Calculated properties

* BiSb3Se3Te3, 2D slab: HSE06@PBE (remark: doubtful) EA 4.4 eV
* Bi4O3Te3, sheet: PBE EA 4.7 eV
* SnSb2Te4, sheet: LDA EA 4.4 eV
* SnS2, 2D slab: HSE06 EA 5.0 eV
* W2MoS5Se, sheet: PBEsol (remark: doubtful) EA 4.1 eV
* HgNiCl4, 2D slab: PBEsol EA 5.6 eV
* Ge5SiP6, 2D slab, +2.4% biaxial strain in its plane: PBE EA 4.4 eV
* AsSbSeTe2, 2D slab: PBE (remark: doubtful) EA 4.9 eV
* HfSn2S5Se, 2D slab, +0.75% biaxial strain in its plane: PBEsol (remark: doubtful) EA 5.7 eV
* Bi2Se3, 2D slab: PBEsol+D3(BJ) EA 5.0 eV
* ZrSnS2Se2, sheet, +2% uniaxial strain along a shortest lattice vector: optB88-vdW EA 6.0 eV
* PbSe, sheet, -1.2% biaxial strain in its plane: r2SCAN EA 2.8 eV
* HfTi2Se6, 2D slab: HSEsol (remark: doubtful: the step to a band edge, which was taken from another method's bands, may not hold here) EA 5.2 eV
* SnPtSe4, 2D slab, +0.75% biaxial strain in its plane: PBEsol EA 4.7 eV
* MgZnAsCl, 2D slab, -0.5% biaxial strain in its plane: PBEsol+D3(BJ) (remark: doubtful) EA 4.3 eV
* Pt2SSe3, 2D slab: HSE03 (remark: doubtful) EA 4.2 eV